DFT results

With DFT-r2SCAN, we obtain for tetragonal MgCoS2 (space group I-42d, tetragonal) a volume of 20.4 Å3/atom.
Calculations on cubic RbK4Ba3Bi4Hf4O24 (space group P-43m, cubic) with DFT-r2SCAN yield an E_form of -2.35 eV per atom.
Calculations on the (001) monoclinic NaLa2Sb3SeI surface (space group C2/m, monoclinic) with r2SCAN+rVV10 yield a work function of 3.88 eV.
With DFT-r2SCAN, we obtain for the (31-1) surface of Ac2MgGeO6 (space group C2/m) a surface formation energy of 1.35 J m-2.